PBEsol gives Pb4Si5Ge3 (space group P3m1) (remark: doubtful: it includes the strain energy of another functional's geometry) an energy of mixing from PbGe2 and PbSi2 in the P-6m2 structure of 16.82 meV/atom.